Simulation summary

Q: What does r²SCAN+rVV10 give for SnTl2Te3 in Pnma?
A: The calculated bandgap is 0.57 eV.

Q: What does r²SCAN give for ZnBiBa2O6 in Fm-3m?
A: The bulk modulus B_0 is 109 GPa.

Task: estimate the r²SCAN result for HfPdAg in P4/nmm.
Answer: optical dielectric constant (real part, 633 nm) 8.3 and absorptive part ε_2 of the complex permittivity for 633 nm light 14

Q: What does r²SCAN give for ZnAg6Mg8 in R-3?
A: The per-atom electron population of the occupied Ag(4d) states is 9.9, the occupied Ag 4d band centre relative to E_F is -5.37 eV, the per-atom electron population of the occupied Zn(3d) states is 10 and the occupied Zn 3d band centre relative to E_F is -7.50 eV.